wurtzite AlSb / SevenNet-0 (machine-learned potential) / formation energy per atom: -0.19 eV/atom [measured: AlSb (sphalerite, F-43m): formation enthalpy -12.44 kcal/mol, or -0.2697 eV/atom (298 K, extrapolated from 800 K with constant ΔCp, solid-electrolyte emf)]
Zn5S4Te in R3m / GGA-PBEsol / formation energy per atom: -0.69 eV/atom
InBAsSb in R3m / LAK / formation energy per atom: 0.10 eV/atom
Ru2Ir5Co5 in P3m1 / PET-OMat-S (machine-learned potential) / formation energy per atom: 0.07 eV/atom
CuNiP in P-62m / LDA (remark: doubtful: it includes the strain energy of another functional's geometry) / formation energy per atom: -0.11 eV/atom
V4Ni2C in Fd-3m / GGA-PBE / formation energy per atom: -0.32 eV/atom
CdSnCl4 in C2/m / rev-vdW-DF2 / formation energy per atom: -1.17 eV/atom
Si4Ge3C in Pm / PET-OMAD-S (machine-learned potential) / formation energy per atom: 0.24 eV/atom
In4P2AsSb in R3m / revPBE+D3(BJ) (remark: doubtful: it includes the strain energy of another functional's geometry) / formation energy per atom: -0.05 eV/atom
EuNdSi9 in Pmmn / PBE+U / formation energy per atom: -0.15 eV/atom
BaCaYTaO6 in F-43m / GGA-PBE / formation energy per atom: -3.09 eV/atom
Zn4CrGaO7 in P63/mmc / PBE+U / formation energy per atom: -1.97 eV/atom